RhCdIn (Fddd) by r2SCAN meta-GGA -> density ρ 9.27 g/cm^3, energy above the lowest-energy combination of other phases 56 meV per atom, cohesive energy 3.29 eV/atom, total DOS at the Fermi energy 0.44 per eV per atom